First-principles data

WRu2B in C2/m by r2SCAN => density 13.59 g/cm³, atomisation energy per atom 6.91 eV atom⁻¹, DOS at E_F 0.50 per eV per atom
PdClF in I41 by HSE06 => theoretical band gap 1.84 eV
La2RhSi3 in Fmmm by r2SCAN => total magnetic moment per atom 0.00 μB/atom
Mn3Fe2Si3 in P63/mcm by PBE => total magnetic moment per atom 0.00 μB/atom
Cs2Co2Te2Cl in I4/mmm by r²SCAN+rVV10 => density 5.51 g/cm³, energy above the convex hull of competing phases 91 meV per atom, atomisation energy per atom 3.49 eV atom⁻¹, DOS at E_F 0.23 per eV per atom
Al3CrO6 in R-3 by PBE => density 4.21 g/cm³, energy above the convex hull of competing phases 13 meV per atom, atomisation energy per atom 6.03 eV atom⁻¹
Rb2HfBi2 in Ibam by r2SCAN => density 5.65 g/cm³, energy above the convex hull of competing phases -45 meV per atom, atomisation energy per atom 2.94 eV atom⁻¹
CrTiBr6 in P42/m by r²SCAN+U+rVV10 => density 4.01 g/cm³